First-principles data

According to HSE06 ΔSCF on r²SCAN+rVV10 geometries, a surface Hf atom (bonded to 4 O and 2 F, and to O of the adsorbate; 1.0 Å below the adsorbate-free surface's top heavy atom) beside intact adsorbed iPrOH on HfO2(001) (monoclinic, fluorinated, bridging F: 7.6 nm⁻²) (adsorbed at a surface density of 0.95 × 10¹⁴ per cm²) (remark: its lab check passed, but had no case like this; one of several forms of this termination; the surface is metastable, as it has a lower form; its calibration, in a metal, may not carry over; less sure for a transition metal in a compound) has a Hf 4f7/2 core ionization energy (relative to the vacuum level of the surface with no adsorbate, calibrated using one experimental peak) of 22.73 eV.